spin-polarised G0W0 from r²SCAN run on tetragonal CaFe2O4Sr (I-42m), start: r²SCAN finished: energy separation from the CBM up to the lowest empty d state in one-shot GW on r2SCAN = 1.15 eV
spin-polarised G0W0 from r²SCAN run on tetragonal chromium antimonate (I41md), start: r²SCAN finished: energy separation from the CBM up to the lowest empty d state in one-shot GW on r2SCAN = 1.33 eV
spin-polarised G0W0 from r²SCAN run on orthorhombic CrO2Sr (Cmcm), start: r²SCAN finished: energy separation from the CBM up to the lowest empty d state in one-shot GW on r2SCAN = 0.15 eV